O vacancy in the vicinity of the a-InGa3Zn2O8/a-Al2O3 interface, 0.4 Å into the amorphous Al2O3 from interface 2, at a site bonded to 2 Al + 1 Ga + 1 In / TASK (remark: one site in one model; a metastable level in HSE06; a nearby site is lower; a lower state of another sort isn't counted; the same calculation in HSE06 missed its lab check) / transition level above valence band of amorphous InGa3Zn2O8 (+1/0) 2.17 eV
O vacancy in the vicinity of the a-InGa3Zn2O8/a-HfO2 interface, 2.0 Å into the amorphous HfO2 from interface 1 / TASK (remark: one site in one model; one charge is only metastable; the same calculation in HSE06 missed its lab check) / transition level above valence band of amorphous InGa3Zn2O8 (+1/0) 3.37 eV